First-principles data

Within r2SCAN+D3(BJ), HfO3 (hafnium oxide) (Cmcm) is found to have a cell volume per atom of 11.5 A^3/atom. intermetallic CaIn2Pb (P4/mmm) was studied in PBEsol, where its cell volume per atom equals 26.2 A^3/atom. ordered Ba0.5Ca0.5SrZnBi2 (Cm) (+1.5% biaxial strain in the (001) plane) was studied in PET-OMat-S (machine-learned potential), where its cell volume per atom equals 35.2 A^3/atom. Within BLYP, NiAu2In3 (P3m1) is found to have a N(E) within ~0.2 eV of E_F of 0.399 states/eV per atom. Within PBEsol+D3(BJ), phi-AgIn2 is found to have a N(E) within ~0.2 eV of E_F of 0.402 states/eV per atom. C2H8N4O3 (P21/c) (at 2 GPa) was studied in r2SCAN+D3(BJ), where its lowest optical phonon frequency at Γ (imaginary shown as negative) equals 59.47 1/cm. Ga3BN3P (Cm) (on the lattice of Al3BN3P) was studied in PBEsol, where its N(E) within ~0.2 eV of E_F equals 0.039 states/eV per atom. Within LDA, intermetallic Co2AuSn (P4/mmm) (+1% biaxial strain in the (100) plane) is found to have a cell volume per atom of 13.8 A^3/atom. RbYO2 (rubidium yttrium oxide) (P63/mmc) (at 10 GPa) was studied in PBEsol, where its compression modulus equals 131 GPa. Within PBEsol, HfTa2AlC3 (hafnium tantalum aluminum carbide) (R3m) is found to have a cell volume per atom of 12.3 A^3/atom. Within MS2, Sr2Sc2O5 (strontium scandium oxide) (P4/mmm) is found to have an energy at which optical absorption first reaches 10 per micrometre of 4.523 eV, a 589 nm reflectivity of 12.43 %, a refractive index at 589 nm of 2.089, a 589 nm extinction coefficient of 0.000, a refractive index at 193 nm of 2.571 and a 193 nm extinction coefficient of 1.372. ordered In0.25Al0.75As0.25Sb0.75 (Pmm2) (on the lattice of InAl3PSb3) was studied in SOGGA11, where its theoretical smallest direct gap equals 0.381 eV. Within r2SCAN, La2FePdGe4 (lanthanum iron palladium germanide) (Amm2) (spins alternating (100) planes) is found to have a N(E) within ~0.4 eV of E_F of 0.493 states/eV per atom, a max. atomic spin moment m_s of 2.442 Bohr magnetons and an energy relative to the ferromagnetically initialized state of -60.53 meV per Fe atom. LiAg2SbCl6 (R3) was studied in WC, where its theoretical bandgap energy equals 2.86 eV. Within PET-MAD-S 1.6 (machine-learned potential), intermetallic In9SnBi2 (P4/mmm) (+1% biaxial strain in the (001) plane) is found to have a cell volume per atom of 27.3 A^3/atom. Within HSE06, PuB12 (plutonium boride) (Fm-3m) (+2% uniaxial strain along [001]) is found to have a total magnetic moment per atom of 0.36 μ_B/atom.